Simulation summary

When a Ga atom (bonded to 4 O at 1.78 to 1.88 Å) in a-InGaZnO (In:Ga:Zn = 1:3:2) (pristine structure from quench run 8) is calculated with HSE06 on r²SCAN geometries (remark: such values missed their lab check; a learned potential made the glass), the quadrupole coupling C_Q of ⁷¹Ga is -19.6 MHz.